Calculated properties

## Ca3Pd2O6 (C2/c)
r²SCAN results
B0: 115 GPa

## BiSc3Sb2 (Cmcm, orthorhombic)
r²SCAN results
B0: 68 GPa

## HfC2N4 (Fddd, orthorhombic)
GGA-PBEsol results
B0: 162 GPa

## V2O5 (Cc, monoclinic)
r2SCAN+rVV10 results
B0: 42 GPa
lab value: V2O5 (Pmmn): bulk modulus = 50 GPa

## Cs3NiO4 (P-1, triclinic)
r2SCAN+U results
B0: 21 GPa

## BaRh2Sb2 (I4/mmm)
r²SCAN results
B0: 65 GPa

## AuMgSb (F-43m, cubic)
r2SCAN+rVV10 results
B0: 83 GPa

## RbSbF4 (Ama2, orthorhombic)
r²SCAN results
B0: 19 GPa

## Ge4SbAs7 (Pmc21, orthorhombic)
r2SCAN+rVV10 results
B0: 27 GPa

## Hg2Pd5Ti (P4/mmm, tetragonal)
r²SCAN results
B0: 158 GPa

## TaTiBa2O6 (Fm-3m, cubic)
GGA-PBEsol results
B0: 181 GPa

## Mo3ScC3 (Pm-3m, cubic)
r²SCAN results
B0: 284 GPa